Simulation summary

Ge6SSe3Te2 (space group C2/m), at 1.5 GPa by HSE06 -> theoretical band gap 0.22 eV
BaSrScTaO6 (space group P4/nmm, tetragonal) by r2SCAN0 -> theoretical band gap 5.82 eV